When TiMo3Si2C6 in P3m1 (-0.75% uniaxial strain along [0001]) is calculated with r²SCAN-L, the D(E) averaged from about 0.4 eV below to about 0.4 eV above EF is 0.447 states/eV per atom, the strain energy is 0.648 meV atom⁻¹ and the uniaxial tensile stress (negative in compression) is -2.319 GPa.